Task: estimate the HSEsol result for the point defect Re(Mn) in MnZnGa₂ [#123] (1 of 8 replaced).
Answer: density of states within about 0.4 eV of the Fermi energy 0.236 states/eV per atom, spin polarization near the Fermi level -2.26 %, cell spin magnetic moment 1.848 μB and highest spin magnetic moment among all atomic sites 4.077 μB

Task: estimate the PET-MAD-S 1.6 (machine-learned potential) result for ordered Sr₀.₅Ca₀.₅F [#166].
Answer: volume 23.0 Å³/atom

Task: estimate the DFT-PBEsol result for WNiAl [Cmmm].
Answer: Debye temperature from elastic wave velocities 359.9 K

Task: estimate the DFT-PBEsol result for a (110) slab of YbIr (about 12 Å thick, with palladium in place of the outermost iridium) (remark: doubtful).
Answer: average nearest-neighbor distance 2.773 angstrom, vertical distance between the top and bottom atoms 9.368 angstrom and shortest interatomic distance between a substituted site and the remainder of the film 2.711 angstrom

Task: estimate the DFT-PBEsol result for LiCu₃MnS₄ [#215].
Answer: length of lattice vector a 5.363 angstrom

Task: estimate the hybrid DFT (HSE06) result for a neutral Ga vacancy (site 2 of 4) in In2Ga6P7As [Cm] (32-atom cell, from the pure elements) (remark: doubtful: it includes the strain energy of another functional's geometry).
Answer: energy of formation 4.53 eV

Task: estimate the DFT-PBEsol result for ordered In₀.₄Ga₀.₆P₀.₂As₀.₈ (100) [#44] (8.2 Å slab).
Answer: surface energy per unit area 0.62 J m-2

Q: What does r²SCAN+rVV10 give for alpha-Li₂IrO₃ (010) (12.6 Å slab)?
A: The EA is 5.29 eV.

Q: What does optB86b-vdW give for FeCuO [#129] (remark: not the ground state; doubtful: it includes the strain energy of another functional's geometry)?
A: The enthalpy of formation is -0.54 eV atom⁻¹.

Q: What does hybrid DFT (HSE06) give for the (100) surface of Rh4Ni3Ge [I4/mmm] (7.6 Å film)?
A: The theoretical band gap is 0.00 eV.

Task: estimate the vdW-DF-C09 result for the (10-10) surface of Mg3Sc3CuGe2 [P-62m] (6.0 Å film).
Answer: density of states within about 0.2 eV of the Fermi energy 0.553 states/eV per atom

Task: estimate the hybrid DFT (HSE06) result for the (010) surface of MgSc5Se6 [C2/m] (11.5 Å film).
Answer: WF 3.04 eV